{"compound": "rutile-type iridium oxide(001)", "system": "4.7 Å thick film", "method": "GGA-PBEsol", "work function φ [eV]": 4.85}
{"compound": "hexagonal cerium sesquioxide(0001)", "system": "5.9 Å thick film", "method": "GGA-PBEsol", "work function φ [eV]": 2.63, "expt.": "Ce2O3 (phase not stated): work function 3.21 eV (1700 K, effective work function, thermionic emission)"}
{"compound": "RuCoSi2", "space_group": "P21", "system": "(001) surface, 4.6 Å film", "method": "LDA", "work function φ [eV]": 4.74}
{"compound": "Co1 La2 Ni1(11-20)", "space_group": "R3m", "system": "8.1 Å thick film", "method": "GGA-PBEsol", "remark": "doubtful: the cell's symmetry or starting geometry may have kept it from a lower structure", "work function φ [eV]": 2.23}
{"compound": "Al3 Ni2 Ru1(100)", "space_group": "Cmmm", "system": "6.1 Å thick film", "method": "GGA-PBEsol", "work function φ [eV]": 4.87}
{"compound": "TaSi2", "space_group": "I4/mmm", "system": "(001) surface, 4.1 Å film", "method": "RPBE", "work function φ [eV]": 4.36, "expt.": "TaSi2 (P6222): work function 4.71 eV (298 K)"}
{"compound": "Sb1 Se4 V1", "space_group": "P2/m", "system": "isolated sheet, N = 2 layers", "method": "PBE+D3(BJ)", "work function φ [eV]": 5.30}
{"compound": "monoclinic titanium monoxide(100)", "system": "9.7 Å thick film", "method": "GGA-PBEsol", "work function φ [eV]": 2.72, "expt.": "TiO (phase not stated): work function 4.7 eV (photoemission spectroscopy)"}